crystal & symmetry & functional & bulk modulus B0 [GPa] \\
\hline
InAlB₄SbAs₅ & #8 & PET-OMAD-S (machine-learned potential) & 92 \\
LaCN2Cl & P21/m & optPBE-vdW & 77 \\
NaLi3Cu2As2 & Pm & PET-MAD-S 1.6 (machine-learned potential) & 38 \\
copper tin bismuth telluride CuSnBiTe₃ & #11 & PBEsol & 30 \\